Crystal; System; Functional; Remark; Γ→Z conduction valley energy at fraction 0.33 relative to the conduction band edge (undoped host) [eV]; Doped-minus-undoped energy of the conduction valley at 0.33 of the way from Γ to Z relative to the conduction band edge [eV]
Pb-substituted Si3Ge (P-4m2, 3.12% of Ge atoms replaced, dopant density 3.8×10²⁰ cm⁻³); non-SOC calculation, ordered alloy host at its undoped r2SCAN lattice constants, periodic neutral impurity array; LAK on r2SCAN geometries; not checked against measurements; 0.156; 0.024